Calculated properties

compound, system, theory, remark, E(+6/+5) − E_V in bixbyite In₂O₃ [eV]
near-interfacial O-site C in a heterostructure of amorphous Al₂O₃ on bixbyite-phase In₂O₃(001), "a-Al₂O₃ side of interface 1, d = 0.4 Å", HSE06, one site in one model; a metastable level; the defect moves or rebonds away from this site; includes a wider rearrangement of the stack; this method missed its lab check, 2.14